Computed values

We ran PBEsol on Ca2OTe in P4/nmm, #129 and found that its lowest zone-center optical phonon frequency (negative if imaginary) is 58.67 cm^-1, its relative permittivity εr (electronic contribution, averaged over directions) is 5.833, its Tr(κL)/3 at room temperature is 5.288 W/m-K, its phonon thermal conductivity κph in the plane normal to c at room temperature is 5.814 W/m-K, its c-axis component of the lattice thermal conductivity tensor at room temperature is 4.236 W/m-K and its mean phonon thermal conductivity κph at room temperature, excluding phonon-isotope scattering is 5.375 W/m-K.

When LiSb3O4Cl2 in Amm2, #38 is calculated with PBEsol, the lowest zone-center optical phonon frequency (negative if imaginary) is 84.28 cm^-1, the relative permittivity εr (electronic contribution, averaged over directions) is 5.817 and the direction-averaged n(0) is 2.412.

We ran SevenNet-0 (machine-learned potential) on ScNi4Au in F-43m and found that its lowest zone-center optical phonon frequency (negative if imaginary) is 79.22 cm^-1.

We ran HISS on RhSn2 in I4/mcm, #140 and found that its lowest zone-center optical phonon frequency (negative if imaginary) is 99.86 cm^-1.